[r2SCAN ΔSCF on r2SCAN+rVV10 geometries] clean Mo(110) surface, surface Mo atom (bonded to 10 Mo, and to Cl of the adsorbate; level with the adsorbate-free surface's top heavy atom; one of 7 alike) beside the adsorbed product of the step WCl5 → WCl4* + Cl*, 0.89 nm⁻² coverage (remark: its lab check passed, but had no case like this; the product may have lower forms): Mo 3d5/2 binding energy (referenced to the Fermi level, calibrated to one measured line) = 227.71 eV, Mo 3d5/2 core-level shift with respect to the substrate line = -0.19 eV, initial-state component of the Mo 3d5/2 binding energy shift with respect to the substrate line = -0.05 eV, final-state contribution to the Mo 3d5/2 core-level shift relative to the substrate peak = -0.14 eV